DFT results

V-Rh compound VRh [P4/mmm], (110) surface plane, 15.3 Å thick film
functional: vdW-DF
work function: 4.3 eV

VCr3 [Cmcm], (001) surface, 8.1 Å film
functional: HSE06
work function: 4.9 eV

Nb-Ir-Cu compound NbIr2Cu, thin (100)-oriented layer, t_film ≈ 8 Å, surface ∥ parent {110}_tet, Zn replacing the outermost Cu
functional: HSE06
work function: 4.6 eV

tin selenide Sn5Se6 [C2/m], (010) surface plane, 18.4 Å thick film
functional: HISS
work function: 4.9 eV

Np-Pt compound NpPt [Cmcm], (010) surface plane, 10.3 Å thick film
functional: r²SCAN
remark: doubtful: the cells may be in different spin or electronic states, so their differences needn't come from the stated change
work function: 3.0 eV

copper platinum antimonide CuPtSb [F-43m], (110) surface plane, 6.4 Å thick film
functional: PBEsol
remark: doubtful
work function: 4.7 eV

strontium nickel phosphide SrNi4P2 [P42/mnm], (001) surface plane, 8.7 Å thick film
functional: vdW-DF-cx
work function: 3.1 eV

Sr-Mg-Rh compound SrMg2Rh [Cmcm], (001) surface plane, 8.0 Å thick film
functional: r²SCAN
work function: 3.5 eV